DFT results

Task: estimate the HSE06-D3(BJ)//r2SCAN+rVV10 result for the ligand transfer F* + GeCl4 → Cl* + GeFCl3, which hands Cl to a top Hf atom (originally bonded to 6 F) on (100) HfF4 surface (lateral cell area of 1.52 nm²) (remark: not checked against measurements).
Answer: ΔE_ads before reaction (negative if bound) -0.60 eV, reaction energy at infinite separation of both reactants and products 0.32 eV, reaction energy before product desorption, relative to the separated reactants -0.32 eV and desorption energy of the product molecule 0.64 eV

Q: What does RPBE//rev-vdW-DF2 give for the (11-21) surface of VSi2 in P6222 (outer planes as cut: VSi2/VSi2/VSi/Si at depths of 0.0/0.4/0.7/0.8 Å) (remark: not checked against measurements)?
A: The surface energy γ is 1.8 J/m^2.

Q: What does transition-state theory on HSE06-D3(BJ)//r2SCAN+rVV10 give for the reaction [C6H5S]* + HfCl4 → Cl* + [C6H5S]HfCl3 at a full inhibitor layer of benzenethiol (bound by PhSH + OH* → C6H5S* + H2O; 4.2 per nm²), less one molecule per cell, on amorphous HfO2 with 6.7 OH/nm² (1.19 nm² surface unit cell, gas-phase pressure of 10 Pa) (remark: not checked against measurements; from a constrained structure, not a true saddle; one patch of a glass that a learned potential made; the products lie above the transition state; with estimated vibrations)?
A: The Arrhenius activation energy of the reaction from the adsorbed state at 250 °C is 0.80 eV, the log10 of the surface reaction rate constant relative to the adsorbed state, k in s⁻¹, T = 250 °C is 5.4 and the log10 of the fraction of impinging molecules that react at 250 °C is -0.9.

Q: What does scalar-relativistic MP2 give for a pair of neutral Cr and Rh atoms in vacuum (lowest electronic state found, classical scattering, repulsive part of the potential, vs. center-of-mass energy) (remark: not checked against measurements; less sure, as one determinant describes the pair poorly; far from CCSD(T), as second order isn't enough)?
A: The momentum-transport cross section for collisions at 100 eV is 3.62 Å², the momentum-transport cross section for collisions at 300 eV is 2.37 Å², the momentum-transport cross section for collisions at 1000 eV is 1.36 Å² and the momentum-transport cross section for collisions at 3000 eV is 0.717 Å².

Q: What does ωB97X-D3(BJ) give for the gas-phase abstraction Ru(PhEt)(chd) + OH → Ru(cyclo[C(CHCH3)CHCHCHCHCH])(chd) + H2O (PhEt: ethylbenzene, chd: 1,3-cyclohexadiene)?
A: The internuclear separation of the reacting C–H bond in the first reactant is 1.10 Å, the C-H Mayer BO (reacting bond, reactant 1) is 0.94, the q(Ru) (Hirshfeld, reactant 1) is 0.32 e and the C Hirshfeld charge (reaction site, first reactant) is -0.07 e.

Task: estimate the PBEsol ΔSCF on HSE06 geometries result for an added As atom (bonded to 1 O at 1.83 Å and 2 Si at 2.38 to 2.39 Å; 0.5 Å into the Si from the Si/SiO2 interface at the channel's upper face) at a Si dangling bond (backed by two Si and one O) with As in place of the Si (charge 0; 0.5 Å into the Si from the Si/SiO2 interface at the channel's upper face) in a stack of HfO2 on Si(001) with an interfacial SiO2 layer (remark: atoms' shifts narrowly missed their lab check; one small model of the interface).
Answer: difference of the As 3d binding energy from that of gaseous AsH3 (the solid's counted from the valence band maximum of Si, and the gas's from the vacuum level) -7.02 eV

Q: What does CCSD(T)//ωB97X-D3(BJ) give for SbFCl⁺ formation from gas-phase SbF2Cl (e⁻ + SbF2Cl → SbFCl⁺ + F + 2e⁻) (remark: not checked against measurements)?
A: The thermodynamic threshold (T = 0 K) is 13.28 eV.

Q: What does r2SCAN+rVV10 give for rearranged OH-terminated amorphous InGaZnO4 with 6.9 OH/nm² replaced by F (lateral cell area of 1.16 nm²) (remark: one patch of a glass that a learned potential made)?
A: The average Bader charge on added F atoms coordinated to 2 Zn is -0.74 e and the ⟨d(F–Zn)⟩ for added F bonded to 2 Zn is 1.931 Å.

Task: estimate the DFT (r2SCAN) result for Al segregated at the Σ7 (321)[-111] symmetric tilt grain boundary in fcc Cu (substitutional at the most open Cu site, one solute per 0.96 nm²) (remark: this method missed its lab check).
Answer: impurity segregation energy with respect to the substitutional position in bulk Cu (negative = attractive) -0.13 eV

Q: What does ωB97M-V/SMD//B3LYP-D4 with 12 explicit outer waters and a learned potential's vibrations give for the aqueous conversion of [MoO2(C4H5O6)(OH)(H2O)] (octahedral, singlet, ligand bound by 1 alcohol OH and 1 carboxyl O, protonated at alcohol O, carboxyl O and coordinated alcohol O) to [MoO2(C4H5O6)(OH)(H2O)] (octahedral, singlet, ligand bound by 1 alcohol O and 1 carboxyl O, protonated at alcohol O and carboxyl O ×2) (ligand, in any protonation state: L-tartrate) (remark: not checked against measurements; unsure by about 10 kJ/mol)?
A: The change in standard Gibbs free energy at 25 °C is 22.0 kJ/mol.

Task: estimate the ωB97M-V//ωB97X-D3(BJ) result for e + AlF3(THF) → AlF2(THF) + F⁻ (dissociative attachment, gas phase) (thf: tetrahydrofuran) (remark: not checked against measurements).
Answer: thermodynamic threshold (T = 0 K) 3.91 eV

Task: estimate the ωB97M-V//ωB97X-D3(BJ) result for gaseous Ga(CH2SiMe3)Cl2 (name: dichloro(trimethylsilylmethyl)gallium).
Answer: C 2p contribution to the orbital from which the electron is removed in vertical ionisation 61 %, Cl 3p contribution to the orbital from which the electron is removed in vertical ionisation 22 %, Si 3p contribution to the orbital from which the electron is removed in vertical ionisation 6 % and hole-orbital RMS radius (vertical ionisation) 2.4 Å